Computed values

monoclinic HfZrTa2S8 [P2/m, monoclinic], neutral sulfur-site vacancy (next to 2 Hf and 1 Ta), 24-atom cell, from the pure elements
functional: PET-MAD-S 1.6 (machine-learned potential)
remark: doubtful: it includes the strain energy of another functional's geometry
energy of formation: 3.82 eV

perovskite potassium magnesium hydride, rubidium substituting for potassium, 1 in 8
functional: PBE+D3
remark: doubtful: it includes the strain energy of another functional's geometry
substitution energy: -0.51 eV